Computed values

| Compound | Case | Functional | Remark | Result |
|---|---|---|---|---|
| amorphous HfO2 with 6.7 OH per nm² | recoil ejection of O from the surface, kick along the outward normal to the O atom, which has 3 O-Hf bonds to the surface and lies 3.17 Å below the highest atom, 1.19 nm² cell at 0 K, one trajectory after a recoil of 12.65 eV | r²SCAN molecular dynamics | a learned potential made the glass | mag. moment on the O (atomic spheres, 4.44 fs) 0.00 μ_B; mag. moment on the O (atomic spheres, 9.31 fs) 0.00 μ_B; mag. moment on the O (atomic spheres, 14.03 fs) 0.00 μ_B; mag. moment on the O (atomic spheres, 20.72 fs) 0.68 μ_B; mag. moment on the O (atomic spheres, 28.37 fs) 0.74 μ_B; mag. moment on the O (atomic spheres, 35.28 fs) 1.01 μ_B |
| initially bare cubic TaN(100), then modified (added O: 7.8 per nm²) | recoil ejection of O from the surface, kick along the outward normal to the O atom, which has 2 O-Ta bonds to the surface and is outermost, 0.77 nm² cell at 0 K, one trajectory after a recoil of 11.1 eV | r²SCAN molecular dynamics | - | mag. moment on the O (atomic spheres, 4.75 fs) 0.00 μ_B; mag. moment on the O (atomic spheres, 10.06 fs) 0.00 μ_B; mag. moment on the O (atomic spheres, 15.41 fs) 0.45 μ_B; mag. moment on the O (atomic spheres, 23.36 fs) 0.97 μ_B; mag. moment on the O (atomic spheres, 32.78 fs) 1.12 μ_B; mag. moment on the O (atomic spheres, 43.34 fs) 1.20 μ_B |